Simulation summary

wurtzite GaN in P63mc, vacancy of Ga next to a vacancy of N, charge +1, spin 1/2, about C1 symmetry, nucleus: Ga with 4 N at 1.92 to 1.95 Å, 1.92 Å from the atom with the most spin; hybrid DFT (HSE06) (remark: the isotropic part lacks core polarization); ⁶⁹Ga A-tensor eigenvalue of least magnitude: -106 MHz; ⁶⁹Ga A-tensor eigenvalue of intermediate magnitude: -109 MHz; principal value of A(⁶⁹Ga) with the greatest magnitude: -111 MHz